Within harmonic transition-state theory on r2SCAN+rVV10//rev-vdW-DF2, the reaction Mo(CH2CHCH2)Cp(CO)2* → Mo(CH2CHCH2)Cp(CO)* + CO* on Mo(110) precovered with 2.9 CH2CHCH2 per nm² (1.75 nm² cell) (remark: the same calculation in rev-vdW-DF2 missed its lab check on clean surfaces' barriers; the layer rearranges into a higher form than its reference, and a lower one may exist; an adsorbed state may be short-lived; the search may have missed a lower arrangement of the layer; only an estimate, as no saddle converged; may be too fast, as any rise to the separated fragments isn't counted) is found to have a log10 of the forward rate constant in s⁻¹ (200 °C) of 7.9, a log10 of the forward rate constant in s⁻¹ (300 °C) of 8.8 and a log10 of the forward rate constant in s⁻¹ (400 °C) of 9.4.
a parallel bilayer of H-MoTe2 midway between AbA BcB and AbA CaC stacking (sites lettered from the bottom, anions in capitals, in an applied vertical field D/ε0, positive upward, atoms held fixed) was studied in r2SCAN+rVV10 (remark: not checked against measurements), where its energy relative to AbA BcB stacking at 2 V/nm equals 17.75 meV per unit cell.
a single Cu adatom on W(110) with Cr in a quarter of its top layer was studied in PBEsol (remark: the added element's arrangement is assumed), where its distance to the nearest Cr atom (at its lowest site) equals 2.37 Å, its height above the clean surface's outermost atom (at its lowest site) equals 1.72 Å, its Bader charge (at its lowest site) equals -0.27 e and its magnitude of its Hirshfeld spin moment (at its lowest site) equals 0.00 μB.
the transition state for the gas-phase ligand-exchange reaction PtCl2(CO)2 + SiH(CH3)3 → PtHCl(CO)2 + SiCl(CH3)3 (S = 0 pathway) was studied in ωB97X-D3(BJ), where its magnitude of the imaginary frequency equals 82 cm-1, its Pt-Si distance (additional bond between the two reactants) equals 2.88 Å, its Pt-Si Mayer bond order (additional bond between the two reactants) equals 0.19 and its total Hirshfeld charge on the first reactant's atoms equals -0.13 e.